{"compound": "theta-Al₂O₃", "system": "complex of a Hf atom occupying an Al lattice site and a N atom occupying an O lattice site (HfAl–NO), charge -1, spin 1/2, on the Al site with 6 O at a mean 1.93 Å and the O site with 4 Al at a mean 1.93 Å, about Cs symmetry, nucleus: O with 2 Al at 1.75 to 1.80 Å and 1 Hf at 2.04 Å, 2.04 Å from the atom with the most spin, mean of 2 alike", "method": "PBEsol on HSE06 geometries", "isotropic ¹⁷O hyperfine coupling a [MHz]": -36.0, "axial ¹⁷O hyperfine coupling b (A∥ = a + 2b) [MHz]": -7.32, "quadrupole coupling eQVzz/h of ¹⁷O [MHz]": -1.55, "net spin on the atom (in its Voronoi cell) [electrons]": 0.071}
{"compound": "rutile SnO2", "space_group": "P42/mnm", "system": "Mn on Sn's site, charge -1, spin 2, about C2h symmetry, nucleus: O with 2 Sn at 2.04 Å and 1 Mn at 2.05 Å, 2.05 Å from the atom with the most spin, mean of 2 alike", "method": "DD-PBE0 on HSE06 geometries", "isotropic ¹⁷O hyperfine coupling a [MHz]": -7.17, "axial ¹⁷O hyperfine coupling b (A∥ = a + 2b) [MHz]": 0.42, "quadrupole coupling eQVzz/h of ¹⁷O [MHz]": 6.51, "net spin on the atom (in its Voronoi cell) [electrons]": 0.021}
{"compound": "m-HfO₂", "system": "complex of a Mg atom occupying a Hf lattice site and a W atom occupying a Hf lattice site (MgHf–WHf), charge -1, spin 1/2, about C1 symmetry, nucleus: O with 1 W at 1.93 Å and 2 Hf at 2.13 to 2.17 Å, 1.93 Å from the atom with the most spin", "method": "PBEsol on HSE06 geometries", "isotropic ¹⁷O hyperfine coupling a [MHz]": 2.93, "axial ¹⁷O hyperfine coupling b (A∥ = a + 2b) [MHz]": -5.10, "quadrupole coupling eQVzz/h of ¹⁷O [MHz]": -2.27, "net spin on the atom (in its Voronoi cell) [electrons]": 0.037}
{"compound": "monoclinic ZrO2", "space_group": "P21/c", "system": "Y on Zr's site, charge 0, spin 1/2, about C1 symmetry, nucleus: O with 2 Zr at 2.00 to 2.12 Å and 1 Y at 2.17 Å, 2.89 Å from the atom with the most spin", "method": "r²SCAN on HSE06 geometries", "remark": "a lower, rearranged state exists; in a test radical the isotropic part was over 25% off the all-electron value", "isotropic ¹⁷O hyperfine coupling a [MHz]": -8.47, "axial ¹⁷O hyperfine coupling b (A∥ = a + 2b) [MHz]": -7.98}